Calculated properties

1. K2PdTe2 in Immm: r2SCAN meta-GGA VRH shear modulus G 10.76 GPa, E_Hill 28.21 GPa, Hill-averaged Poisson ratio 0.311, longitudinal sound velocity v_l (polycrystalline) 2.967 km s⁻¹, v_t (polycrystal) 1.556 km s⁻¹, Debye temperature (elastic) 161.8 K
2. CrPt₂Ni intermetallic in #123: SevenNet-0 (machine-learned potential) VRH shear modulus G 75.92 GPa, E_Hill 201.8 GPa, second-order elastic constant C11 262.6 GPa, second-order elastic constant C12 158.0 GPa, second-order elastic constant C13 163.4 GPa, second-order elastic constant C33 279.1 GPa
3. Mo₂Co₃RhCu₂ intermetallic in #21: SevenNet-l3i5 (machine-learned potential) VRH shear modulus G 60.05 GPa, E_Hill 166.0 GPa, maximum zone-centre vibrational frequency of the computational cell 247.3 cm⁻¹, MoRh₂Cu–MoCo₂Cu mixing energy (I4/mmm endmembers as reference) 15.35 meV atom⁻¹, Hill-averaged Poisson ratio 0.382, longitudinal sound velocity v_l (polycrystalline) 5.630 km s⁻¹
4. Mo2InGaO8 in Imm2: MACE-MPA-0 (machine-learned potential) VRH shear modulus G 69.10 GPa, E_Hill 184.7 GPa, maximum zone-centre vibrational frequency of the computational cell 711.4 cm⁻¹, MoGaO₄–MoInO₄ mixing energy (I41md endmembers as reference) 9.724 meV atom⁻¹, Hill-averaged Poisson ratio 0.337, longitudinal sound velocity v_l (polycrystalline) 6.917 km s⁻¹
5. lithium zinc silicide Li₂ZnSi in #216: DFT (PBEsol) VRH shear modulus G 54.87 GPa, E_Hill 126.9 GPa, second-order elastic constant C11 104.6 GPa, second-order elastic constant C12 40.00 GPa, second-order elastic constant C44 78.24 GPa
6. Sr₂Zn₂In₃Ga₃ intermetallic in #5: PET-OMat-S (machine-learned potential) VRH shear modulus G 12.89 GPa, E_Hill 34.60 GPa, maximum zone-centre vibrational frequency of the computational cell 204.3 cm⁻¹, SrZnIn₃–SrZnGa₃ mixing energy (I4mm endmembers as reference) 25.29 meV atom⁻¹, Hill-averaged Poisson ratio 0.342, longitudinal sound velocity v_l (polycrystalline) 3.035 km s⁻¹
7. Na₂CdGeO₄ in #82: MACE-MPA-0 (machine-learned potential) VRH shear modulus G 21.84 GPa, E_Hill 58.74 GPa, second-order elastic constant C11 94.01 GPa, second-order elastic constant C12 42.15 GPa, second-order elastic constant C13 57.53 GPa, second-order elastic constant C33 67.34 GPa
8. K₂In₂IBr₅ in #1: PET-OMAD-S+D3(BJ) (machine-learned potential) (remark: doubtful: it relaxed to a cell whose proportions differ from the given one's by over 8%) VRH shear modulus G 5.27 GPa, E_Hill 14.50 GPa, maximum zone-centre vibrational frequency of the computational cell 167.6 cm⁻¹, KInI₃–KInBr₃ mixing energy (R3 endmembers as reference) 3.211 meV atom⁻¹, Hill-averaged Poisson ratio 0.375, longitudinal sound velocity v_l (polycrystalline) 2.546 km s⁻¹
9. CrCo5 in Amm2: MEAM (force field) VRH shear modulus G 67.68 GPa, E_Hill 182.5 GPa, Hill-averaged Poisson ratio 0.348, longitudinal sound velocity v_l (polycrystalline) 5.800 km s⁻¹, v_t (polycrystal) 2.799 km s⁻¹, Debye temperature (elastic) 419.8 K
10. tantalum ruthenium silicide TaRu₃Si₂ in #123: PET-OMat-S (machine-learned potential) VRH shear modulus G 91.44 GPa, E_Hill 243.6 GPa, second-order elastic constant C11 413.3 GPa, second-order elastic constant C12 140.7 GPa, second-order elastic constant C13 174.5 GPa, second-order elastic constant C33 365.1 GPa
11. chromium cobalt nickel sulfide Cr₂Co₃Ni₃S₈ in #22: PET-OMat-S (machine-learned potential) VRH shear modulus G 25.39 GPa, E_Hill 66.05 GPa, maximum zone-centre vibrational frequency of the computational cell 459.6 cm⁻¹, CrNi₃S₄–CrCo₃S₄ mixing energy (P4̄3m endmembers as reference) -5.782 meV atom⁻¹, Hill-averaged Poisson ratio 0.301, longitudinal sound velocity v_l (polycrystalline) 4.561 km s⁻¹
12. TiNbGe in P-62m: MACE-MPA-0 (machine-learned potential) VRH shear modulus G 96.45 GPa, E_Hill 246.3 GPa, second-order elastic constant C11 296.4 GPa, second-order elastic constant C12 121.0 GPa, second-order elastic constant C13 135.5 GPa, second-order elastic constant C33 278.6 GPa
13. Hf₄Ti₃C₃N₄ in #160: PET-OMat-S (machine-learned potential) VRH shear modulus G 164.5 GPa, E_Hill 403.2 GPa, second-order elastic constant C11 462.8 GPa, second-order elastic constant C12 133.6 GPa, second-order elastic constant C13 140.2 GPa, second-order elastic constant C33 446.4 GPa
14. Zr3Ti3Ge2P in P-62m: PET-OMAD-S (machine-learned potential) VRH shear modulus G 71.93 GPa, E_Hill 181.2 GPa, second-order elastic constant C11 215.9 GPa, second-order elastic constant C12 79.31 GPa, second-order elastic constant C13 89.23 GPa, second-order elastic constant C33 183.0 GPa
15. hafnium tungsten silicide Hf₂WSi₂ in #127: PET-OMat-S (machine-learned potential) VRH shear modulus G 121.4 GPa, E_Hill 296.2 GPa, second-order elastic constant C11 354.1 GPa, second-order elastic constant C12 118.1 GPa, second-order elastic constant C13 100.3 GPa, second-order elastic constant C33 262.6 GPa
16. Ca2BiSbO7 in Imma: SevenNet-0 (machine-learned potential) VRH shear modulus G 64.59 GPa, E_Hill 163.7 GPa, maximum zone-centre vibrational frequency of the computational cell 751.0 cm⁻¹, Ca₂Bi₂O₇–Ca₂Sb₂O₇ mixing energy (Imma endmembers as reference) 21.36 meV atom⁻¹, Hill-averaged Poisson ratio 0.268, longitudinal sound velocity v_l (polycrystalline) 6.002 km s⁻¹
17. Mg₆RhAg₂ intermetallic in #164: PET-MAD-S 1.6 (machine-learned potential) VRH shear modulus G 25.69 GPa, E_Hill 67.45 GPa, second-order elastic constant C11 117.9 GPa, second-order elastic constant C12 46.25 GPa, second-order elastic constant C13 20.31 GPa, second-order elastic constant C33 131.5 GPa
18. Sc₄HfZr₃Ir₄Co₄ in #215: PET-OMat-S (machine-learned potential) VRH shear modulus G 61.35 GPa, E_Hill 161.9 GPa, maximum zone-centre vibrational frequency of the computational cell 288.1 cm⁻¹, ScHfIrCo–ScZrIrCo mixing energy (F4̄3m endmembers as reference) 0.274 meV atom⁻¹, Hill-averaged Poisson ratio 0.319, longitudinal sound velocity v_l (polycrystalline) 4.779 km s⁻¹
19. Y₃Ga intermetallic in #65: PET-MAD-S 1.6 (machine-learned potential) VRH shear modulus G 24.30 GPa, E_Hill 62.36 GPa, Hill-averaged Poisson ratio 0.283, longitudinal sound velocity v_l (polycrystalline) 4.036 km s⁻¹, v_t (polycrystal) 2.220 km s⁻¹, Debye temperature (elastic) 241.7 K
20. MgZnSi₂O₆ in #15: SevenNet-l3i5 (machine-learned potential) VRH shear modulus G 57.40 GPa, E_Hill 141.2 GPa, Hill-averaged Poisson ratio 0.229, longitudinal sound velocity v_l (polycrystalline) 6.817 km s⁻¹, v_t (polycrystal) 4.040 km s⁻¹, Debye temperature (elastic) 591.6 K
21. mercury lead telluride Hg₃PbTe₄ in #221: PET-OMat-S (machine-learned potential) VRH shear modulus G 14.19 GPa, E_Hill 38.23 GPa, maximum zone-centre vibrational frequency of the computational cell 96.46 cm⁻¹, Hill-averaged Poisson ratio 0.347, longitudinal sound velocity v_l (polycrystalline) 2.614 km s⁻¹, v_t (polycrystal) 1.265 km s⁻¹
22. Mo₂Pd₁₀Cu₃Ag intermetallic in #38: EAM (force field) VRH shear modulus G 35.91 GPa, E_Hill 100.1 GPa, maximum zone-centre vibrational frequency of the computational cell 216.3 cm⁻¹, MoPd₅Ag₂–MoPd₅Cu₂ mixing energy (I4/mmm endmembers as reference) 5.873 meV atom⁻¹, Hill-averaged Poisson ratio 0.393, longitudinal sound velocity v_l (polycrystalline) 4.337 km s⁻¹
23. Y₂IrNi intermetallic in #38: MACE-MPA-0 (machine-learned potential) VRH shear modulus G 34.04 GPa, E_Hill 91.03 GPa, Hill-averaged Poisson ratio 0.337, longitudinal sound velocity v_l (polycrystalline) 4.074 km s⁻¹, v_t (polycrystal) 2.020 km s⁻¹, Debye temperature (elastic) 243.4 K
24. B₂CS in #122: MACE-MPA-0+D3(BJ) (machine-learned potential) VRH shear modulus G 126.3 GPa, E_Hill 314.0 GPa, second-order elastic constant C11 321.1 GPa, second-order elastic constant C12 123.2 GPa, second-order elastic constant C13 155.1 GPa, second-order elastic constant C33 325.7 GPa
25. Rb5AuO2Te in P4/mmm: DFT (PBEsol) VRH shear modulus G 10.11 GPa, E_Hill 26.34 GPa, second-order elastic constant C11 40.39 GPa, second-order elastic constant C12 8.22 GPa, second-order elastic constant C13 13.19 GPa, second-order elastic constant C33 53.00 GPa
26. Pd2AgSn in Fm-3m: PET-MAD-S 1.6 (machine-learned potential) VRH shear modulus G 23.13 GPa, E_Hill 65.44 GPa, second-order elastic constant C11 132.8 GPa, second-order elastic constant C12 124.6 GPa, second-order elastic constant C44 59.01 GPa, Hill-averaged Poisson ratio 0.414
27. Pd₃CuZn intermetallic in #63: PET-OMat-S (machine-learned potential) VRH shear modulus G 44.72 GPa, E_Hill 121.9 GPa, Hill-averaged Poisson ratio 0.363, longitudinal sound velocity v_l (polycrystalline) 4.468 km s⁻¹, v_t (polycrystal) 2.071 km s⁻¹, Debye temperature (elastic) 286.3 K
28. Li₃TeF in #221: DFT (PBEsol) VRH shear modulus G 32.31 GPa, E_Hill 77.38 GPa, second-order elastic constant C11 80.39 GPa, second-order elastic constant C12 23.74 GPa, second-order elastic constant C44 35.28 GPa, Hill-averaged Poisson ratio 0.197
29. strontium vanadium oxide SrV₃O₈ in #12: SevenNet-l3i5 (machine-learned potential) VRH shear modulus G 27.40 GPa, E_Hill 69.88 GPa, Hill-averaged Poisson ratio 0.275, longitudinal sound velocity v_l (polycrystalline) 5.107 km s⁻¹, v_t (polycrystal) 2.844 km s⁻¹, Debye temperature (elastic) 381.9 K
30. Mg₄PdAl intermetallic in #97: EAM (force field) VRH shear modulus G 8.89 GPa, E_Hill 25.41 GPa, second-order elastic constant C11 62.48 GPa, second-order elastic constant C12 62.16 GPa, second-order elastic constant C13 47.72 GPa, second-order elastic constant C33 96.49 GPa
31. Ti₂NbCN₂ in #139: PET-MAD-S 1.6 (machine-learned potential) VRH shear modulus G 160.8 GPa, E_Hill 400.1 GPa, second-order elastic constant C11 462.2 GPa, second-order elastic constant C12 209.4 GPa, second-order elastic constant C13 109.7 GPa, second-order elastic constant C33 566.1 GPa
32. FeMnCo₂Ni₈ intermetallic in #162: MEAM (force field) VRH shear modulus G 83.86 GPa, E_Hill 219.2 GPa, second-order elastic constant C11 307.6 GPa, second-order elastic constant C12 140.6 GPa, second-order elastic constant C13 115.9 GPa, second-order elastic constant C33 339.7 GPa